Computed values

| Compound | Space group | System | Theory | Remark | Result |
|---|---|---|---|---|---|
| zirconium rhodium telluride Zr6RhTe2 | P-62m, No. 189 | dilute Sn solute | r2SCAN meta-GGA | it replaces Te | E_sol at the solubility limit -0.24 eV; solute misfit volume 0.8 Å³ per solute atom |
| AsLaS | Pnma, No. 62 | dilute Si solute | r2SCAN meta-GGA | it replaces As | E_sol at the solubility limit 0.97 eV; solute misfit volume 0.6 Å³ per solute atom; magnetic moment of the solute atom 0.2 μ_B |
| orthorhombic CoMnSi | Pnma, No. 62 | dilute Ta solute | r2SCAN meta-GGA | it replaces Mn | E_sol at the solubility limit 0.71 eV; solute misfit volume 6.2 Å³ per solute atom; magnetic moment of the solute atom 0.1 μ_B |
| Ta2Si | I4/mcm | dilute Au solute | r2SCAN meta-GGA | it replaces Si | E_sol at the solubility limit 0.83 eV; solute misfit volume 6.8 Å³ per solute atom |